Calculated properties

bare Mo(110) versus amorphous Si3N4 with 4.3 NH2 and 4.3 NH per nm², initial uptake of Mo(CO)6 after the inhibitor 1-hexyne (100 Pa; a full layer wherever it stays), precursor at 10 Pa / transition-state theory on rev-vdW-DF2//r2SCAN+rVV10 (no better than guessing on published processes) (remark: this method missed its lab check on sticking probabilities; first steps on ideal surfaces, not a film's selectivity; one patch of a glass that a learned potential made; the slab has a lower form; this approach missed its lab check on selectivity; uptake on Mo(110) may be too low) / log10 of the uptake rate on Mo(110) over that on Si3N4 (150 °C) -60.8 / log10 of the uptake rate on Mo(110) over that on Si3N4 (250 °C) -49.8 / log10 of the uptake rate on Mo(110) over that on Si3N4 (350 °C) -42.3